DFT results

Task: estimate the r²SCAN+rVV10 result for a free-standing (001) film of 6 cation layers cut from tetragonal (P42/nmc) ZrO2 (indexed on a 3.6 × 3.6 × 5.2 Å cell, with 2 HCl taken up on each face per 26 Å² cell) (remark: not checked against measurements; sensitive to the arrangement of H).
Answer: absolute vacuum-level difference between the two surfaces 0.00 eV and ΔIP vs. bare film (bulk VBM reference, mean of both surfaces) 1.10 eV